According to DFT-HSE06, Si on N's site next to a vacancy of N in β-Si3N4 (space group P63/m) (charge -1, spin 1/2, on the N site with 3 Si at a mean 1.74 Å and the N site with 3 Si at a mean 1.74 Å, about C1 symmetry, nucleus: Si with 3 N at 1.75 to 1.77 Å, with the most spin) (remark: this charge is never the stable one; the isotropic part lacks core polarization) has an A$_{iso}$(²⁹Si) of -733 MHz and an A$_{dip}$(²⁹Si) (A∥ = A$_{iso}$ + 2A_dip) of -40.7 MHz.